When linnaeite (tricobalt tetrasulfide) (biaxially strained by +1.5% in the (001) plane) is calculated with LAK, the N(E) within ~0.4 eV of EF is 0.689 states/eV per atom.

We ran DFT-PBEsol on TiTaNb2Ir8 (#160) and found that its N(E) within ~0.4 eV of EF is 1.035 states/eV per atom.

When TiRu3O8 (Immm) (+1.6% biaxial strain in the (001) plane) is calculated with DFT (r2SCAN), the N(E) within ~0.4 eV of EF is 0.656 states/eV per atom and the avg. in-plane stress (+ = tension) is 9.031 GPa.

We ran DFT-PBEsol on Nb3CN2 (C2/m) (-0.75% biaxial strain in the (001) plane) and found that its N(E) within ~0.4 eV of EF is 0.423 states/eV per atom, its strain energy is 2.453 meV atom⁻¹ and its avg. in-plane stress (+ = tension) is -4.708 GPa.

When WRu3O8 (#10) (under biaxial strain of +4.5% in the (001) plane, other dimensions fixed) is calculated with DFT-PBEsol (remark: doubtful: the average over energy may be far from the value at the Fermi level itself, and can even change the other way), the N(E) within ~0.4 eV of EF is 0.693 states/eV per atom.

When MgCr4S8 (#160) is calculated with DFT-PBE (remark: doubtful: the average over energy may be far from the value at the Fermi level itself, and can even change the other way), the N(E) within ~0.4 eV of EF is 0.380 states/eV per atom.

When HgBi2 (P21/c) (on the lattice of RhBi2) is calculated with DFT-PBEsol, the N(E) within ~0.4 eV of EF is 0.469 states/eV per atom.

When Zr2CN (#166) is calculated with DFT-PBEsol, the N(E) within ~0.4 eV of EF is 0.251 states/eV per atom.

When WS2 (P21/c) is calculated with DFT (LDA), the N(E) within ~0.4 eV of EF is 0.262 states/eV per atom.

When Ti4Ta4CN7 (#38) is calculated with r²SCAN+rVV10, the N(E) within ~0.4 eV of EF is 0.390 states/eV per atom.

When WTiO4 (P21/c) (+2% uniaxial strain along [100], other dimensions held) is calculated with DFT-PBE, the N(E) within ~0.4 eV of EF is 0.568 states/eV per atom, the strain energy is 4.437 meV atom⁻¹ and the σ (uniaxial, tension positive) is 6.633 GPa.

When MnGa4 (#229) (biaxially strained by +1.2% in the (001) plane) is calculated with DFT-PBEsol (remark: doubtful), the N(E) within ~0.4 eV of EF is 0.371 states/eV per atom.

When HfZrNb2O8 (Pmm2) is calculated with DFT (LDA) (remark: doubtful), the N(E) within ~0.4 eV of EF is 0.516 states/eV per atom.

When Ti2Mo9Cu (#12) (sheared by +1.12% between the [100] and [001] axes) is calculated with DFT-PBEsol, the N(E) within ~0.4 eV of EF is 0.736 states/eV per atom and the strain energy is 0.538 meV atom⁻¹.

When Co2Ni3Si10 (#71) (biaxially strained by +2% in the (001) plane) is calculated with DFT (r2SCAN), the N(E) within ~0.4 eV of EF is 0.163 states/eV per atom.

We ran LAK on Ti8Al4CN3 (#164) (under biaxial strain of +2% in the (0001) plane, other dimensions fixed) and found that its N(E) within ~0.4 eV of EF is 0.429 states/eV per atom.